Computed values

When P segregant at the Ti-terminated Cu(111)/TiN(111) coincidence interface (solute coverage 1 atom per 0.66 nm², 4:3 coincidence cell, 30° rotation, TiN strained -2.4% and -2.4%) is calculated with DFT (r2SCAN) (remark: not checked against measurements; an idealized interface, with no sites tried inside the TiN), the energy change on moving the solute from a substitutional site in bulk Cu to the most stable segregation site is -0.92 eV.
We ran G0W0@ωB97X-D3(BJ)//ωB97X-D3(BJ) on gaseous TaF3(NH2) (name: amidotrifluorotantalum) (remark: not checked against measurements) and found that its binding energy of occupied level 7, counted from the highest, with levels of like energy grouped is 16.1 eV, its binding energy of occupied level 8, counted from the highest, with levels of like energy grouped is 16.6 eV, its binding energy of occupied level 9, counted from the highest, with levels of like energy grouped is 17.4 eV, its binding energy of occupied level 10, counted from the highest, with levels of like energy grouped is 27.0 eV and its binding energy of occupied level 11, counted from the highest, with levels of like energy grouped is 35.9 eV.
We ran HSE06 on r²SCAN geometries on an O atom (bonded to 1 In and 2 Ga; 3.55 Å from the defect) at interstitial H (charge -1; as H on metal; nearest metals Ga at 1.6 Å, Ga at 1.6 Å, Ga at 2.5 Å, Ga at 3.1 Å and Ga at 3.3 Å) in amorphous 1:4:1 indium-gallium-zinc oxide (remark: such values missed their lab check; a learned potential made the glass; usually not the lowest form at this charge; includes a lasting rearrangement of the glass) and found that its nuclear quadrupole coupling constant C_Q of ¹⁷O is 5.69 MHz.
We ran PW6B95-D3(BJ)//ωB97X-D3(BJ) on the pre-reactive complex of the abstraction IrH(CO)4 + NH2 → Ir(CO)4 + NH3 in the gas phase (calculated as a doublet) (remark: not checked against measurements; strong spin-orbit coupling is left out) and found that its relative enthalpy ΔH at 298 K (isolated reactants taken as zero) is -7.9 kJ/mol.
When Ti(CH3)Cl3* + H* → Ti(CH3)Cl2* + HCl* on the Si-terminated C49-TiSi2(021) surface (lattice parameters a < c < b) is calculated with optB88-vdW//rev-vdW-DF2 (remark: the same calculation in rev-vdW-DF2 missed its lab check; an adsorbed state has a lower form, perhaps behind a barrier; only an estimate, as no saddle converged), the E_a relative to separately adsorbed reactants is 1.04 eV.
We ran G0W0@ωB97X-D3(BJ)//ωB97X-D3(BJ) on gaseous Si(OH)4 (name: tetrahydroxysilane) and found that its binding energy of occupied level 1, counted from the highest, with levels of like energy grouped is 12.2 eV, its binding energy of occupied level 2, counted from the highest, with levels of like energy grouped is 13.2 eV, its binding energy of occupied level 3, counted from the highest, with levels of like energy grouped is 13.9 eV, its binding energy of occupied level 4, counted from the highest, with levels of like energy grouped is 14.6 eV, its binding energy of occupied level 5, counted from the highest, with levels of like energy grouped is 18.2 eV and its binding energy of occupied level 6, counted from the highest, with levels of like energy grouped is 20.0 eV.
We ran transition-state theory on RPBE//r²SCAN+rVV10 on the reaction O-H* + ZnMe2 → O-ZnMe* + CH4 (first ligand exchange) on α-cristobalite SiO2(101) with a single-silanol density of 4.9 nm⁻² (simulation cell of area 1.63 nm²) (remark: r2SCAN+rVV10 missed its lab check on barriers) and found that its log_10 r for barrier crossing from the gas phase (r in s⁻¹ per unoccupied site, p = 1 Torr, T = 100 °C) is -11.4, its log_10 r for barrier crossing from the gas phase (r in s⁻¹ per unoccupied site, p = 1 Torr, T = 200 °C) is -8.8, its log_10 r for barrier crossing from the gas phase (r in s⁻¹ per unoccupied site, p = 1 Torr, T = 300 °C) is -7.0 and its log_10 r for barrier crossing from the gas phase (r in s⁻¹ per unoccupied site, p = 1 Torr, T = 400 °C) is -5.8.
When an O atom (bonded to 1 In, 1 Ga and 2 Zn; 2.79 Å from the defect) at interstitial H (charge -1; as H on metal; nearest metals Zn at 1.7 Å, Zn at 2.0 Å, In at 2.4 Å, In at 2.8 Å and Ga at 3.6 Å) in amorphous In-Ga-Zn oxide (In:Ga:Zn = 2:3:1) is calculated with LAK on r²SCAN geometries (remark: such values missed their lab check; a learned potential made the glass; usually not the lowest form at this charge; includes a lasting rearrangement of the glass), the nuclear quadrupole coupling constant C_Q of ¹⁷O is -2.05 MHz.